Task: estimate the HSE06 (relaxed in HSE06) result for interstitial hydrogen in amorphous InGaZnO4 quenched at 270 K/ps (mean over sites) (remark: a learned potential made the glass; not checked against measurements; the RPA puts such levels lower in energy; some of its traps are shallow in r2SCAN, and may ionise in a larger cell).
Answer: (+1/-1) charge transition level below the CBM -0.49 eV and depth of the ε(+1/-1) transition level below the CBM, after any downhill hop at each charge -0.48 eV

Q: What does RPBE//r²SCAN+rVV10 give for the reaction O-H* + InEt3 → O-InEt2* + C2H6 (first ligand exchange) on hydroxylated wz-ZnO(0001) with 5.6 bridging OH per nm² (1.08 nm² cell) (remark: r2SCAN+rVV10 missed its lab check on barriers; the polar slab has an unscreened field)?
A: The energy barrier measured from an intermediate is 1.01 eV, the transition-state energy relative to the separated reactants is 0.52 eV and the barrier for the back reaction of the adsorbed products is 1.21 eV.